Formula, Symmetry, System, Theory, Lattice thermal conductivity in its best direction at 476 K by the Boltzmann equation in r2SCAN [W/(m K)], Mean lattice thermal conductivity with one isotope of each element at 476 K by the Boltzmann equation in r2SCAN [W/(m K)], Share of the heat-carrying phonons' scattering that is by four-phonon collisions at 476 K by the Boltzmann equation in r2SCAN [%], Free path beyond which half of the heat is carried at 476 K by the Boltzmann equation in r2SCAN [nm], Lattice thermal conductivity along a at 476 K by the Boltzmann equation in r2SCAN [W/(m K)], Lattice thermal conductivity along b at 476 K by the Boltzmann equation in r2SCAN [W/(m K)]
rhombohedral AlS, "R3m, #160", temperature: 476, r²SCAN+D4, 34.45, 23.69, 16.2, 64.8, 34.45, 34.45